Computed values

Crystal & System & Functional & Remark & Reaction energy per added molecule (on going from 3.19 to 3.99 per nm², negative if favourable) [eV] \\
\hline
clean (110) facet of RuAl & ordered monolayer of the phosphonic acid C4H11O3P (R-PO(OH)2 → RPO3H* + ½ H2, R = butyl) & r2SCAN+rVV10 on rev-vdW-DF2 geometries & not checked against measurements; r2SCAN+rVV10's magnetism here may be an artefact; a small difference, which magnifies errors & -2.3 \\